{"compound": "Cu2O", "space_group": "Pn-3m", "system": "vacancy of O next to a vacancy of O", "method": "HSE06", "(-1/0) thermodynamic transition level above the valence band edge [eV]": 1.89, "(-1/0) thermodynamic transition level below the conduction band edge [eV]": 0.14}